Calculated properties

According to HSE, oxygen vacancy (V_O) close to the interface between amorphous Al$_{2}$O$_{3}$ and amorphous SiO$_{2}$ (4.1 Å into the amorphous Al2O3 from interface 2, at a site bonded to 3 Al) (remark: one site in one model; a metastable level; includes a wider rearrangement of the stack; the carrier is trapped on other atoms nearby; not converged with the cell's size; an unsure charge correction; a lower structure may be missing; this method missed its lab check) has a (+2/+1) charge transition level above the VBM of amorphous Al$_{2}$O$_{3}$ of 4.37 eV, a (+2/+1) charge transition level below the CBM of amorphous Al$_{2}$O$_{3}$ of 1.07 eV, a (+2/+1) charge transition level above the VBM of amorphous SiO$_{2}$ of 4.86 eV and a (+2/+1) charge transition level below the CBM of amorphous SiO$_{2}$ of 2.61 eV.